Calculated properties

At the PBEsol level, β-brass (ZnCu) [Pm-3m] shows an electronic density of states near the Fermi level (within about 0.2 eV) of 0.247 states/eV per atom and an average Fermi velocity of 12.85 10⁵ m/s.
According to LDA, LaAgO2 [R-3m] has an atomic volume of 19 A^3/atom.
According to PBE, monoclinic Hf4PtMg [#12] has an atomic volume of 21 A^3/atom.
At the PBE level, trigonal InGaAl2N4 [#156] (remark: doubtful) shows an orientationally averaged electronic relative permittivity εr,∞ of 5.793 and a n∞ (orientational average) of 2.407.